First-principles data

r²SCAN+rVV10 predicts that a neutral Sr-on-In antisite (5-fold site) in Sr₃In₇Ga₄ in P-1 (28-atom cell, chemical potentials of the pure elements) (remark: doubtful: a reported test of magnetic order or of stability may not show what is said of it) has a formation energy of 0.33 eV.

MACE-MPA-0 (machine-learned potential) predicts that a neutral vacant In site in YInSe₃ in R-3 (30-atom cell, chemical potentials of the pure elements) has a formation energy of 3.40 eV.

DFT-r2SCAN gives neutral interstitial Ta in Cs₂TaBr₆ in Fm-3m (36-atom cell, chemical potentials of the pure elements) a formation energy of 2.74 eV.

optB88-vdW predicts that a neutral Nb vacancy (site 1 of 2) in Ta4Nb2TiC7 in Cm (42-atom cell, from the pure elements) (remark: doubtful: it includes the strain energy of another functional's geometry) has a formation energy of 3.72 eV.